Calculated properties

Formula, Symmetry, Method, Remark, Result
β-NaN3, -, DFT-PBE, -, shear modulus G 7 GPa; E 19 GPa
Ir4SrB4, "P42/n, no. 86", DFT-r2SCAN, -, E_f -0.53 eV/atom
SnKAs, "P63mc, no. 186", AFQMC on cohesion (against r2SCAN+rVV10), -, AFQMC correction to E_coh -0.10 eV/atom
ThMnK3Cl9, "R-3, no. 148", r2SCAN+U+rVV10, the magnetic order is undecided, maximum magnetic moment on an individual atom 4.55 μB; μ_0M_s 0.00 T; FM stabilisation energy against the most favourable competing order 0.0 meV per magnetic atom